Computed values

r2SCAN predicts that CsCuO<sub>2</sub> in Cmcm, no. 63 has an elastic constant (C11) of 31.9 GPa, an elastic constant (C12) of 28.1 GPa, an elastic constant (C13) of 14.0 GPa, an elastic constant (C22) of 53.4 GPa, an elastic constant (C23) of 18.2 GPa and an elastic constant (C33) of 158 GPa.
r2SCAN predicts that Ba<sub>2</sub>MgIn in Cmcm, no. 63 has an elastic constant (C11) of 48.9 GPa, an elastic constant (C12) of 10.7 GPa, an elastic constant (C13) of 8.4 GPa, an elastic constant (C22) of 45.5 GPa, an elastic constant (C23) of 14.5 GPa and an elastic constant (C33) of 40.4 GPa.
r2SCAN gives LaCu<sub>2</sub>Al<sub>4</sub>Si in P4/nmm, no. 129 an elastic constant (C11) of 177 GPa, an elastic constant (C12) of 50.6 GPa, an elastic constant (C13) of 61.4 GPa, an elastic constant (C33) of 200 GPa, an elastic constant (C44) of 80.9 GPa and an elastic constant (C66) of 77.2 GPa.
r2SCAN+U gives Bi<sub>2</sub>NiGaO<sub>6</sub> in R3, no. 146 an elastic constant (C11) of 247 GPa, an elastic constant (C12) of 131 GPa, an elastic constant (C13) of 70.2 GPa, an elastic constant (C33) of 161 GPa, an elastic constant (C44) of 58.1 GPa and an elastic constant (C14) of 7.0 GPa.
r2SCAN+rVV10 predicts that ZnBr<sub>2</sub> in I4<sub>1</sub>/acd, no. 142 has an elastic constant (C11) of 19.3 GPa, an elastic constant (C12) of 7.0 GPa, an elastic constant (C13) of 13.0 GPa, an elastic constant (C33) of 25.3 GPa, an elastic constant (C44) of 14.6 GPa and an elastic constant (C66) of 9.2 GPa.
r2SCAN+U gives CaV<sub>4</sub>O<sub>6</sub> in P2<sub>1</sub>/m, no. 11 an elastic constant (C44) of 85.0 GPa, an elastic constant (C55) of 113 GPa, an elastic constant (C66) of 77.3 GPa, an elastic constant (C15) of -1.7 GPa, an elastic constant (C25) of 0.2 GPa and an elastic constant (C35) of -10.9 GPa.
r2SCAN gives Ti<sub>3</sub>Mn<sub>2</sub>Al<sub>3</sub> in Immm, no. 71 an elastic constant (C11) of 154 GPa, an elastic constant (C12) of 83.7 GPa, an elastic constant (C13) of 75.6 GPa, an elastic constant (C22) of 144 GPa, an elastic constant (C23) of 70.8 GPa and an elastic constant (C33) of 127 GPa.
r2SCAN+U predicts that Fe2P5O15 in Pc has an elastic constant (C44) of 53.2 GPa, an elastic constant (C55) of 36.6 GPa, an elastic constant (C66) of 33.4 GPa, an elastic constant (C15) of 0.3 GPa, an elastic constant (C25) of 14.9 GPa and an elastic constant (C35) of 3.1 GPa.
r2SCAN+rVV10 gives C<sub>26</sub>H<sub>22</sub>Cu<sub>3</sub>N<sub>8</sub>O<sub>10</sub> in P-1, no. 2 an elastic constant (C44) of 3.4 GPa, an elastic constant (C55) of 11.8 GPa, an elastic constant (C66) of 11.5 GPa, an elastic constant (C14) of -2.3 GPa, an elastic constant (C15) of 19.3 GPa and an elastic constant (C16) of -7.6 GPa.
r2SCAN+rVV10 predicts that AgIBr in P-1 has an elastic constant (C11) of 30.7 GPa, an elastic constant (C12) of 18.8 GPa, an elastic constant (C13) of 15.5 GPa, an elastic constant (C22) of 43.7 GPa, an elastic constant (C23) of 31.0 GPa and an elastic constant (C33) of 38.4 GPa.
r2SCAN+U gives ZnVSiO<sub>5</sub> in P-1, no. 2 an elastic constant (C45) of 14.3 GPa, an elastic constant (C46) of 1.4 GPa and an elastic constant (C56) of 19.9 GPa.
r2SCAN predicts that VNiPd in C2/m, no. 12 has an elastic constant (C44) of 131 GPa, an elastic constant (C55) of 73.5 GPa, an elastic constant (C66) of 119 GPa, an elastic constant (C15) of 26.2 GPa, an elastic constant (C25) of -4.4 GPa and an elastic constant (C35) of -1.9 GPa.
r2SCAN gives PdSi4P4 in P1 an elastic constant (C44) of 57.0 GPa, an elastic constant (C55) of 69.9 GPa, an elastic constant (C66) of 71.1 GPa, an elastic constant (C14) of -2.7 GPa, an elastic constant (C15) of 15.2 GPa and an elastic constant (C16) of 1.4 GPa.
r2SCAN predicts that alpha-ZnP<sub>2</sub>O<sub>6</sub> has an elastic constant (C44) of 54.8 GPa, an elastic constant (C55) of 48.8 GPa, an elastic constant (C66) of 34.1 GPa, an elastic constant (C15) of 13.1 GPa, an elastic constant (C25) of 1.1 GPa and an elastic constant (C35) of -30.7 GPa.
r2SCAN predicts that Y<sub>4</sub>N<sub>2</sub>Te<sub>2</sub>S in C2/m, no. 12 has an elastic constant (C46) of -13.4 GPa.
r2SCAN gives Ba2ZnGa3Sn4 in P-4m2 an elastic constant (C11) of 71.5 GPa, an elastic constant (C12) of 46.9 GPa, an elastic constant (C13) of 27.2 GPa, an elastic constant (C33) of 82.7 GPa, an elastic constant (C44) of 31.3 GPa and an elastic constant (C66) of 20.1 GPa.